First-principles data

r2SCAN+rVV10 gives Ag₅S₃ (#14) a ΔH_f of -0.08 eV atom⁻¹.

r2SCAN+U+rVV10 gives Cu6Si8CO22F4 (P-1) a bulk elastic modulus of 46 GPa.

r2SCAN predicts that a (1 0 2)-oriented surface of N₇NiTi₆ (#11) has a surface energy γ of 1.34 J m-2.

r2SCAN+rVV10 gives BiFSb (#12) a ΔH_f of -0.94 eV atom⁻¹.